Simulation summary

Within optB86b-vdW on r2SCAN geometries, a Ge_Si center in tantalum disilicide (TaSi2) (P6222) (chemical-potential range limited by precipitation of the pure elements or by vacancies forming spontaneously, without other compounds as competing phases) (remark: not checked against measurements) is found to have a solution energy (Ta-rich, Ge from bulk Ge) of -0.25 eV and a solution energy (Si-rich, Ge from bulk Ge) of 0.43 eV.
one excess Mo atom in amorphous Si-rich silicon nitride (SiN) hydrogenated to 13 at.% H (+4 charge state, Fermi level at the middle of the gap, averaged over supercells using the most stable site in each) was studied in r2SCAN+rVV10 on r2SCAN geometries (remark: not checked against measurements; the glass is a bond-switching model; charge or spin leaves the guest in some cells), where its solution energy (against bulk Mo) equals 8.25 eV and its solution energy (against a free Mo atom) equals 2.26 eV.
Within r2SCAN, an extra Al atom in amorphous Cu50Zr50 (relaxed from the largest voids, mean over sites) (remark: not checked against measurements; a learned potential made the glass) is found to have a solution energy (against bulk Al) of -0.32 eV.
A Co_C center in molybdenum hemicarbide (Mo2C) (Pbcn) was studied in PBEsol on r2SCAN geometries (remark: not checked against measurements), where its solution energy (against bulk Co and diamond) equals 4.01 eV.
F bound to the Si vacancy in trinickel silicide (Ni3Si) (Pm-3m) (F coordinated by 12 Ni, vacancy formation energy included, F from HF releasing H2, removed Si referenced to elemental Si) was studied in PBEsol on rescaled r2SCAN geometries (remark: not checked against measurements), where its solution energy (without zero-point energy) equals 5.92 eV.
The N–vacancy complex in elemental ruthenium (Ru) (P63/mmc) (N neighboring 3 Ru, incl. vacancy formation, μ_N from NH3 with H2 as product) was studied in r2SCAN (remark: not checked against measurements), where its solution energy (without zero-point energy) equals 4.39 eV and its solution energy (with zero-point energy) equals 3.95 eV.
Within PBE0-D3(BJ) on r2SCAN+rVV10 geometries, one Xe atom in phosphosilicate glass with one P to eight Si (modelled as Si32P4O74) (at one cell's lowest site, centred 2.72 Å from the nearest atom of the undisturbed glass, closest contact Xe to O 2.98 Å) (remark: not checked against measurements; the glass is a bond-switching model) is found to have a solution energy (from the free gas, negative if bound) of 0.26 eV.
Within RPBE on r2SCAN geometries, a Cu_i center in AlTa2C (P63/mmc) (remark: not checked against measurements) is found to have a solution energy (against bulk Cu) of 0.81 eV.
One N2 molecule in amorphous-phase SiO2 (lowest-energy interstitial site of one cell, centre 3.1 Å from the nearest pristine host atom, shortest contact with the host N···O 3.07 Å) was studied in r2SCAN+rVV10 (remark: not checked against measurements; a learned potential made the glass), where its solution energy (from the free gas, negative if bound) equals -0.28 eV and its zero-point correction to the solution energy equals 0.03 eV.
One N2 molecule in hydrogenated amorphous SiCN with 21 atomic percent hydrogen (simulated as Si46N32C26H28) (lowest-energy interstitial site of one cell, centre 2.18 Å from the nearest pristine host atom, shortest contact with the host N···H 2.21 Å) was studied in r2SCAN+rVV10 (remark: not checked against measurements; the glass is a bond-switching model; for the intact gas, which may also react with the glass), where its solution energy (from the free gas, negative if bound) equals 0.17 eV and its zero-point correction to the solution energy equals 0.04 eV.
Within rev-vdW-DF2 on r2SCAN+rVV10 geometries, one Ar atom in Si27C18O45H54 model of organosilicate glass (SiCOH) with a methyl-to-silicon ratio of 2:3 (lowest-energy interstitial site of one cell, centre 3.14 Å from the nearest pristine host atom, shortest contact with the host Ar···H 3.19 Å) (remark: not checked against measurements; the glass is a bond-switching model) is found to have a solution energy (from the free gas, negative if bound) of -0.22 eV.
A Fe_Al center in copper dialuminide (CuAl2) (I4/mcm) (chemical-potential range limited by precipitation of the pure elements or by vacancies forming spontaneously, without other compounds as competing phases) was studied in optB86b-vdW on r2SCAN geometries (remark: not checked against measurements), where its solution energy (Cu-rich, Fe from bulk Fe) equals 0.69 eV and its solution energy (Al-rich, Fe from bulk Fe) equals 0.93 eV.
Interstitial Cl in Pd (Fm-3m) (most stable site, Cl next to 6 Pd, Cl taken from Cl2 gas) was studied in RPBE on rescaled r2SCAN geometries (remark: not checked against measurements; run without spin, though r2SCAN would give the crystal moments), where its solution energy (without zero-point energy) equals 3.36 eV and its solution energy (with zero-point energy from r2SCAN) equals 3.41 eV.
Within DD-PBE0 on r2SCAN geometries, an excess Sb atom in non-crystalline Al2O3 (+3 charge state, Fermi level at the middle of the gap, averaged over supercells using the most stable site in each) (remark: not checked against measurements; a learned potential made the glass) is found to have a solution energy (against a free Sb atom) of -0.05 eV.
Fe on Ti's site in TiN (Fm-3m) was studied in r2SCAN (remark: not checked against measurements), where its solution energy (against bulk Fe and bulk Ti) equals 3.66 eV.
A W_Zr center in zirconium boride (ZrB2) (P6/mmm) was studied in RPBE on r2SCAN geometries (remark: not checked against measurements; may not be converged with the cell's size), where its solution energy (against bulk W and bulk Zr) equals 2.64 eV.
Interstitial Ru in Ti2CN (I41/amd) (an ordered alloy) was studied in optB86b-vdW on r2SCAN geometries (remark: not checked against measurements), where its solution energy (against bulk Ru) equals 8.81 eV.
Within r2SCAN, a Ru_N center in tantalum(III) nitride (TaN) (P-6m2) (chemical-potential range limited by precipitation of the pure elements or by vacancies forming spontaneously, without other compounds as competing phases) (remark: not checked against measurements; may not be converged with the cell's size) is found to have a solution energy (Ta-rich, Ru from bulk Ru) of 8.45 eV and a solution energy (N-rich, Ru from bulk Ru) of 11.10 eV.
N trapped at a vacancy in Al (Fm-3m) (N next to 4 Al, including the vacancy's formation, N taken from NH3 with release of H2) was studied in RPBE on rescaled r2SCAN geometries (remark: not checked against measurements; a site further from the vacancy may bind it more), where its solution energy (without zero-point energy) equals 1.08 eV and its solution energy (with zero-point energy from r2SCAN) equals 0.68 eV.
Within r2SCAN, an In_Al center in titanium trialuminide (TiAl3) (I4/mmm) (most stable of the symmetry-inequivalent sites) (remark: not checked against measurements) is found to have a solution energy (against bulk In and bulk Al) of 0.74 eV.
A C_i center in molybdenum (Mo) (Im-3m) (energetically preferred site, surrounded by 6 Mo, C chemical potential set by diamond) was studied in RPBE on rescaled r2SCAN geometries (remark: the same calculation in r2SCAN missed its lab check on heats of solution), where its solution energy (without zero-point energy) equals 1.26 eV.
an excess Pb atom in non-crystalline Al2O3 (+3 charge state, Fermi level at the middle of the gap, averaged over supercells using the most stable site in each) was studied in PBEsol on r2SCAN geometries (remark: not checked against measurements; a learned potential made the glass; charge or spin leaves the guest in some cells; the glass settled further in some cells; this method may prefer other sites), where its solution energy (against bulk Pb) equals 4.25 eV and its solution energy (against a free Pb atom) equals 0.90 eV.
an added In atom in a-SiOCN (11% H) (q = 0, average of the lowest-energy sites of the cells) was studied in PBEsol on r2SCAN geometries (remark: not checked against measurements; the glass is a bond-switching model), where its solution energy (against bulk In) equals 1.81 eV and its solution energy (against a free In atom) equals -0.92 eV.
an isolated Mg atom dissolved in low-density a-SiO2 (+2 charge state, Fermi level at the middle of the gap, averaged over supercells using the most stable site in each) was studied in r2SCAN+rVV10 on r2SCAN geometries (remark: not checked against measurements; the glass is a bond-switching model), where its solution energy (against bulk Mg) equals 0.05 eV and its solution energy (against a free Mg atom) equals -1.77 eV.
Within r2SCAN, an excess Ti atom in non-crystalline TaC (initial guess: largest voids, structure relaxed, mean across sites) (remark: not checked against measurements; a learned potential made the glass; the glass settled further at some sites) is found to have a solution energy (against bulk Ti) of -2.15 eV.
an extra Ir atom in amorphous Si3N4 (charge -1, Fermi level at mid-gap, mean over cells' lowest sites) was studied in PBEsol on r2SCAN geometries (remark: not checked against measurements; a learned potential made the glass; the guest binds to a flaw of the glass in some cells; the glass settled further in some cells; this method may prefer other sites), where its solution energy (against bulk Ir) equals 1.90 eV and its solution energy (against a free Ir atom) equals -6.48 eV.
One CO molecule in SiBCN (amorphous, 8 at% H, model formula Si28B24N54C8H10) (lowest-energy interstitial site of one cell, centre 3.12 Å from the nearest pristine host atom, shortest contact with the host C···H 2.69 Å) was studied in r2SCAN on r2SCAN+rVV10 geometries (remark: not checked against measurements; the glass is a bond-switching model; for the intact gas, which may also react with the glass), where its solution energy (from the free gas, negative if bound) equals -0.16 eV.
Within DD-PBE0 on r2SCAN geometries, an Pb-atom interstitial in amorphous SiCN:H film material with hydrogen concentration of 39 at.% (+2 charge state, Fermi level at the middle of the gap, averaged over supercells using the most stable site in each) (remark: not checked against measurements; the glass is a bond-switching model; the glass settled further in some cells) is found to have a solution energy (against a free Pb atom) of 0.42 eV.
A Zn_N center in tungsten mononitride (WN) (Pm-3m) (chemical-potential range limited by precipitation of the pure elements or by vacancies forming spontaneously, without other compounds as competing phases) was studied in r2SCAN (remark: not checked against measurements), where its solution energy (W-rich, Zn from bulk Zn) equals 2.41 eV and its solution energy (N-rich, Zn from bulk Zn) equals 3.37 eV.
One H2O molecule in amorphous-phase Si4O5N2 (lowest-energy interstitial site of one cell, centre 2.36 Å from the nearest pristine host atom, shortest contact with the host H···O 1.34 Å) was studied in rev-vdW-DF2 on r2SCAN+rVV10 geometries (remark: not checked against measurements; a learned potential made the glass; bonds of the glass change; for the intact gas, which may also react with the glass), where its solution energy (from the free gas, negative if bound) equals -1.00 eV.
an excess Al atom in non-crystalline AlN (q = 0, average of the lowest-energy sites of the cells) was studied in r2SCAN (remark: not checked against measurements; a learned potential made the glass; charge or spin leaves the guest in some cells), where its solution energy (against bulk Al) equals 0.99 eV and its solution energy (against a free Al atom) equals -2.59 eV.
Within r2SCAN on r2SCAN+rVV10 geometries, one Xe atom in a-C:H with 36 at.% H (modeled as C96H54) (lowest-energy interstitial site of one cell, centre 2.36 Å from the nearest pristine host atom, shortest contact with the host Xe···H 2.67 Å) (remark: not checked against measurements; the glass is a bond-switching model) is found to have a solution energy (from the free gas, negative if bound) of 0.96 eV.